1. WCuBa₂O₆ in I4/mmm, substitutional nitrogen impurity at the oxygen site (NO) (5-fold site), 1 in 24: DFT-r2SCAN substitution energy 5.07 eV
2. K2AgNiBr6 in R-3, (10-10) surface, 6.3 Å film: DFT-r2SCAN largest atomic spin magnetic moment 1.648 μB